Computed values

4H-SiC, platinum-for-silicon substitution, 4H polytype, charge +1, spin 1/2, on the hexagonal site of Si, about Cs symmetry, nucleus: C with 4 Si at 1.88 to 1.89 Å, 4.79 Å from the atom with the most spin by PBEsol on HSE06 geometries -> isotropic ¹³C hyperfine coupling a 10.3 MHz, axial ¹³C hyperfine coupling b (A∥ = a + 2b) 2.46 MHz, net spin on the atom (in its Voronoi cell) 0.024 electrons
SiO2 (amorphous, surface OH: 4.1 nm⁻²), band of the Si-O stretch of OH bonded to Si (mixed with the Si-O stretch of O bonded to Hf and Si; one mode per cell) at the reacting site before the step O-H* + (O)2HfCl2* → (O)3HfCl* + HCl (earlier: HfCl4 binds at O-H and loses Cl as HCl, then the grafted group loses Cl as HCl to another O-H), 1.5 nm² cell by r²SCAN+rVV10 (remark: not checked against measurements; one small patch, and a learned potential made the glass) -> infrared intensity (per cell, field normal to the surface) 0.1 km/mol
Ta4N5 in I4/m, Fe on Ta's site, rich limits set by the pure elements or spontaneous vacancies, ignoring other compounds by RPBE on r²SCAN geometries (remark: not checked against measurements) -> solution energy (Ta-rich, Fe from bulk Fe) 2.51 eV, solution energy (N-rich, Fe from bulk Fe) 0.74 eV
amorphous In-Ga-Zn oxide (In:Ga:Zn = 5:1:6), Ga atom (bonded to 5 O; to 4 O without the defect; 2.53 Å from the defect) at interstitial H (charge -1; as a hydroxyl; nearest metals Ga at 2.4 Å, In at 2.5 Å, Ga at 2.5 Å, Zn at 2.6 Å and Zn at 2.6 Å) by HSE06 on r²SCAN geometries (remark: such values missed their lab check; a learned potential made the glass; it may ionize in a larger cell; metals trap two of the electrons, and in HSE06 such forms are almost never as stable as charge +1; includes a lasting rearrangement of the glass) -> quadrupole coupling C_Q of ⁷¹Ga -19.0 MHz
otherwise hydrogen-saturated 2×1 silicon (001) surface, band of the umbrella of GeH3 bonded to Si (one mode per cell) at the reacting site after the step Ge2H6(g) → GeH3* + GeH3* (at the two atoms of one dimer (bare Si and bare Sn)), 2.4 nm² cell by PBEsol (remark: not checked against measurements; the product may have lower forms) -> infrared intensity (per cell, field normal to the surface) 110 km/mol
hexagonal La2O3(0001) surface, bare, etch step CH2F2(g) → CH2F (on 1 La and 1 O) + F (on 3 La), with the surface's La-O formed (CH2F2 breaking its C-F bond), 1.20 nm² cell by r²SCAN+rVV10 -> zero-point correction to the activation barrier (from the adsorbed state) -0.07 eV, zero-point correction to the transition-state energy (relative to the separated reactants) -0.03 eV, zero-point correction to the adsorption energy before reaction 0.04 eV, zero-point correction to the reaction energy (from the separated reactants to the product) 0.04 eV
AlAs, interstitial manganese atom by HSE06 -> distance from the Mn atom to its nearest neighbour, As (charge +2) 2.51 Å, distance from the Mn atom to its nearest neighbour, As (charge +1) 2.44 Å, distance from the Mn atom to its nearest neighbour, As (charge 0) 2.49 Å
a-GeS2, reaction S-S + HBr → S-Br + H-S of one molecule with one S-S bond, at one 2.05 Å bond picked for a low transition state, with the attacked S bonded to 1 S and 1 Ge, and the leaving S to 1 S and 1 Ge at an angle of 101° to the bond by transition-state theory on r²SCAN+rVV10 (remark: not checked against measurements; a learned potential made the glass; other bonds change too; the highest of 2 saddles; no tunnelling or back reaction) -> log10 of the prefactor in s⁻¹ (including the zero-point term, 900 °C) 13.1
B3-type AlN with cation-site occupancies of 16.7% Li and 16.7% Ta, stress-free, one quasi-random Al32Li8Ta8N48 cell by r²SCAN+rVV10 (remark: the same calculation in HSE06 missed its lab check) -> calculated band gap (counting any defect levels) 0.94 eV
tetragonal (P42/nmc) HfO2:Cr with Cr at a cation-site fraction of 12.5% and compensating V_O at an O-site fraction of 3.12%, stress-free, one quasi-random Hf28Cr4O62 cell by PBEsol (remark: the same calculation in r2SCAN+rVV10 missed its lab check; the tetragonal cell is distorted, and is tetragonal only on average) -> energy relative to the polar Pca21 phase 0.8 meV per formula unit
V_Ca on Ca-terminated C15-Al2Ca(100), ideal cut, lowest-energy termination by PBEsol + transition-state theory with r²SCAN vibrations (remark: the same calculation in r2SCAN missed its lab check on pure metals' adatoms; this ideal face wouldn't be stable in equilibrium) -> log10 of the defect's own diffusion coefficient in cm²/s at 300 °C (along the slower of two perpendicular surface axes) -14.3, log10 of the surface mass-transport diffusivity δD in cm³/s at 100 °C (along the slower of two perpendicular surface axes, stoichiometric crystal) -34.7, log10 of the surface mass-transport diffusivity δD in cm³/s at 300 °C (along the slower of two perpendicular surface axes, stoichiometric crystal) -26.2, log10 of the surface mass-transport diffusivity δD in cm³/s at 400 °C (along the slower of two perpendicular surface axes, stoichiometric crystal) -23.9
the reaction Al(MeCp)I2* → Al(MeCp)I* + I* on Al-terminated D023-ZrAl3(110) by harmonic transition-state theory on rev-vdW-DF2 (remark: this method missed its lab check on barriers) -> log10 of the forward rate constant in s⁻¹ (200 °C) 11.5, log10 of the forward rate constant in s⁻¹ (300 °C) 11.7, log10 of the forward rate constant in s⁻¹ (400 °C) 11.9, log10 of the backward rate constant in s⁻¹ (300 °C, per site at unit coverages) 8.4, log10 of the reaction probability per collision from the gas (300 °C) 0.0
low-density a-InGaZnO4 (ρ = 5.53 g/cm³), O atom (bonded to 1 In, 1 Ga and 1 Zn; 3.04 Å from the defect) at an O vacancy holding one H (charge -1; as H on metal; the missing O was bonded to 1 Ga and 2 Zn; nearest metals Zn at 1.2 Å, Zn at 1.8 Å, Ga at 1.9 Å, Zn at 3.3 Å and Ga at 3.8 Å) by HSE06 on r²SCAN geometries (remark: such values missed their lab check; a learned potential made the glass; it may ionize in a larger cell; metals trap two of the electrons, and in HSE06 such forms are almost never as stable as charge +1) -> quadrupole coupling C_Q of ¹⁷O 4.90 MHz
SiO2 on GaN(1-100), O vacancy (charge +2; 1.4 Å into the amorphous SiO2 from the interface; nearest its centre are Si at 2.2 Å, O at 2.3 Å and O at 2.3 Å) in a stack by PBEsol on HSE06 geometries (remark: atoms' shifts narrowly missed their lab check; one small model of the interface) -> initial-state O 1s binding-energy shift caused by the defect (mean over 2 atoms 3.3 Å from the defect's centre) 0.73 eV, initial-state Ga 2p binding-energy shift caused by the defect (one atom 3.6 Å from the defect's centre) 0.82 eV, initial-state Ga 2p binding-energy shift caused by the defect (one atom 3.8 Å from the defect's centre) 1.20 eV, initial-state Si 2p binding-energy shift caused by the defect (one atom 3.8 Å from the defect's centre) 0.61 eV
monoclinic HfO2 in P21/c, W on Hf's site next to a vacancy of O, on the O site with 4 Hf neighbours at a mean 2.20 Å, net spin 2 μB at charge 0 and 3 μB at charge -1, in a metastable form at charge -1 by r2SCAN (remark: such values missed their lab check) -> relaxation energy (charge 0, from the geometry of charge -1) 0.77 eV, Huang Rhys factor (charge 0, from the geometry of charge -1) 23, effective phonon energy (charge 0, along the 0/-1 configuration coordinate) 25 meV, effective phonon energy (charge -1, along the 0/-1 configuration coordinate) 24 meV
theta-Al2O3, hafnium-hafnium pair (Hf_{Al}–Hf_{Al}), charge +1, spin 1/2, on the Al site with 6 O at a mean 1.93 Å and the Al site with 6 O at a mean 1.93 Å, about Cs symmetry, nucleus: Al with 4 O at 1.74 to 1.78 Å, 3.28 Å from the atom with the most spin, mean of 2 alike by DD-PBE0 on HSE06 geometries -> net spin on the atom (in its Voronoi cell) 0.002 electrons
dissociation of aqueous [Pb(SO4)(H2O)3] into [Pb(SO4)(OH)(H2O)]⁻, H⁺ and H2O, ligand, in any protonation state: sulfate by LC-ωPBE-D3(BJ)/SMD//B3LYP-D4 with no outer waters and a literature proton hydration energy (remark: the same calculation in ωB97M-V/SMD missed its lab check; the method's mean absolute error on like measurements is 4.1 log units) -> pKa at 25 °C 9.4
the reaction Sc(acac)3* → Sc(CH3C(O)CHC(CH2)O)(acac)2* + H* on Al/Sc-terminated Al3Sc(111) precovered with 4.9 CH3 per nm², 2.03 nm² cell, acac: acetylacetonate by harmonic transition-state theory on optB88-vdW//rev-vdW-DF2 (remark: the same calculation in rev-vdW-DF2 missed its lab check on clean surfaces' barriers; any barrier to entering the layer is left out; may be too fast, as any rise to the separated fragments isn't counted) -> log10 of the reaction probability per collision from the gas (300 °C, if the layer doesn't block it) -2.2
amorphous ternary oxide containing gallium and zinc in a mole ratio of 1 to 2, Ga atom (bonded to 4 O; to 5 O without the defect; 3.43 Å from the defect) at an O vacancy holding one H (charge -1; as H on metal; the missing O was bonded to 1 Ga and 2 Zn; nearest metals Zn at 1.3 Å, Zn at 2.0 Å, Ga at 2.7 Å, Ga at 3.2 Å and Ga at 3.4 Å) by HSE06 on r²SCAN geometries (remark: such values missed their lab check; a learned potential made the glass; metals trap two of the electrons, and in HSE06 such forms are almost never as stable as charge +1; the sign means little, as η is near 1) -> quadrupole coupling C_Q of ⁷¹Ga 29.9 MHz
Mg at the Σ5 [001] symmetric tilt grain boundary with (310) boundary plane in fcc Al, 0.99 solute atoms per nm² by r2SCAN (remark: this method missed its lab check) -> segregation energy from its most stable site in bulk Al (negative if bound) (most stable site) -0.59 eV
initially clean Rh(111) after adsorption of 4.0 Cl atoms per nm², reaction HCl(g) → Cl(surface) + 1/2 H2(g), 0.75 nm² cell by RPBE//r²SCAN+rVV10 (remark: r2SCAN+rVV10 missed its lab check; r2SCAN+rVV10's magnetism here may be an artefact) -> mean reaction energy (from zero up to this coverage) -0.71 eV
cubic Sc2O3 in Ia-3, F on O's site next to Mg on Sc's site, charge 0, on the Sc site with 6 O at 2.12 Å, atom: Mg with 5 O at 2.04 to 2.11 Å and 1 F at 2.20 Å, part of the defect by r²SCAN ΔSCF (remark: such values missed their lab check, which had only other elements; the frozen core may make Mg's shifts 10 to 20% too large) -> core-level Mg 2p binding-energy shift (relative to Mg on Sc's site at charge -1) 0.44 eV, initial-state part of the Mg 2p shift (relative to Mg on Sc's site at charge -1) 0.41 eV, final-state (screening) part of the Mg 2p shift (relative to Mg on Sc's site at charge -1) 0.03 eV
Si2CN4 in Aea2, Fe on C's site by r2SCAN -> distance from the Fe atom to its nearest neighbour, N (charge -3) 1.76 Å, displacement of the Fe atom from the lattice site (charge -3) 1.22 Å
ordered Hf0.5Zr0.5O2 in #7, germanium-for-hafnium substitution, net spin 0 μB at charge 0 and 1 μB at charge -1 by HISS (remark: one charge is never the lowest (negative U); one vibration describes it poorly; from an extrapolated curve; such values missed their lab check) -> Huang Rhys factor (charge -1, from the geometry of charge 0) 69
MoSi2 in I4/mmm, randomly placed Mo atoms on Si sites, 12.2 per 100 lattice sites, or 18% of the Si sites, begun with parallel moments by PBEsol (remark: a cell changed shape, which a film might not allow; relaxed without spin) -> density 7.08 g/cm³, volume change from the perfect crystal with as many sites (uncertain by 0.5 points or more) 4.2 %
AlN, germanium-magnesium pair (Ge_{Al}–Mg_{Al}), in its lowest form at each charge by HSE06 (remark: the pair may not be bound; not checked against measurements) -> transition level above valence band (0/-2) 5.18 eV, pressure coefficient of the transition level's height above the valence band (0/-2) 29 meV/GPa, pressure coefficient of the transition level's depth below the conduction band (0/-2) 14 meV/GPa
Ni(iPr-dad)2 adsorbed on Ni/Si-terminated NiSi(010) (axes b < a < c), iPr-dad: 1,4-diisopropyl-1,4-diazabutadiene by detailed balance with unit sticking on optB88-vdW//rev-vdW-DF2 (remark: the same calculation in rev-vdW-DF2 missed its lab check on binding energies) -> log10 of the desorption rate constant in s⁻¹ (200 °C) -14.7, log10 of the desorption rate constant in s⁻¹ (300 °C) -8.5, log10 of the desorption rate constant in s⁻¹ (400 °C) -4.1
non-crystalline In–Ga–Zn oxide with [In]:[Ga]:[Zn] = 3:1:1, Ga atom (neighbours O at 1.88, 1.93, 1.95, 1.95 and 1.98 Å; nearest metal Zn at 2.90 Å; 2.38 Å from the defect) at interstitial H (charge +1; as a hydroxyl; nearest metals Ga at 2.4 Å, In at 2.6 Å, Ga at 2.6 Å, In at 2.9 Å and In at 2.9 Å) by HSE06 ΔSCF on r²SCAN geometries (remark: not checked against measurements; a learned potential made the glass; without the cell's charged background, about 0.2 eV higher per unit of positive charge) -> core-level Ga 2p binding-energy shift (relative to its element's mean in the defect-free film) 0.04 eV
Mo(111) with one Mo atom 5.2 Å below the surface replaced by Mn by RPBE on rescaled rev-vdW-DF2 geometries (remark: the same calculation in rev-vdW-DF2 missed its lab check on pure metals) -> substitution energy (Mn taken from a free Mn atom, Mo returned to solid Mo) -2.65 eV
HfC in #225, solute Ti atoms, rich limits set by the pure elements or spontaneous vacancies, ignoring other compounds by optB86b-vdW on r²SCAN geometries (remark: the same calculation in r2SCAN missed its lab check; this route is in doubt) -> equilibrium activation energy of diffusion by Hf vacancies, from its most stable site (Hf-rich) 13.40 eV, equilibrium activation energy of diffusion by Hf vacancies, from its most stable site (C-rich) 11.99 eV
an O dangling bond (backed by two Hf) with added H near the interface of amorphous HfO2 on monolayer MoS2, 1.2 Å into the amorphous HfO2 from interface 1 by r²SCAN+rVV10 (remark: one site in one model; shallow levels aren't counted; a lower structure may be missing) -> stable charge across the gap of monolayer MoS2 0.00 e
fluorinated anatase-phase TiO2(001) with 4.7 nm⁻² of terminal F, etch step HF(g) → F (on 1 Ti) + H (on 1 O), with the surface's Ti-F formed (HF splitting its H-F bond, starting over Ti and O), 1.28 nm² cell by rev-vdW-DF2//r²SCAN+rVV10 (remark: not checked against measurements) -> activation barrier (from the adsorbed state) 0.06 eV, transition-state energy (relative to the separated reactants) -0.17 eV, reverse barrier 0.48 eV, overall barrier (largest rise from any state to a later one) 0.06 eV